rev-vdW-DF2//r²SCAN+rVV10 gives the etch step (*O)SiF3 + HCl(g) → *OH + SiClF3(g) (HCl breaking the last Si-O back bond; once the site has reacted with 2 HF) on SiO2 (amorphous, free surface OH: 1.4 nm⁻²) (initial d(Si-F) = 1.56, 1.57, 1.58 Å and d(Si-O) = 1.59 Å at the reacting Si, 1.59 Å bond broken, cell area 1.45 nm²) (remark: r2SCAN+rVV10 missed its lab check on barriers; one patch of a glass that a learned potential made; one site of one small amorphous model; the surface is metastable, as it has a lower form) an activation energy from the adsorbed state of 1.23 eV, a ΔE‡ measured from the separated reactants of 0.86 eV, a transition-state energy relative to the adsorbed products of 0.77 eV and an overall energy barrier (largest increase from any state to a subsequent one, including desorption) of 1.23 eV.